Computed values

compound  symmetry  case  theory  real part of the refractive index at 589 nm (provided the direct gap exceeds the photon energy)  birefringence at 589 nm (if below the direct band gap)
ZnAlSbTe  R3m  gap: own, wavelength: 589, thickness: 500  r²SCAN with independent particles and r²SCANh's gap, at 589 nm  3.245  0.053
K2Sb4O11  C2/m  gap: own, wavelength: 589, thickness: 500  r²SCAN with independent particles and r²SCANh's gap, at 589 nm  1.77  0.036
ecandrewsite (ZnTiO3)  -  gap: own, wavelength: 589, thickness: 500  r²SCAN with independent particles and r²SCANh's gap, at 589 nm  2.30  0.170
Ba2ZnGe2O7  P-421m  gap: HSE06, wavelength: 589, thickness: 500  r²SCAN with independent particles and HSE06's gap, at 589 nm  1.76  0.029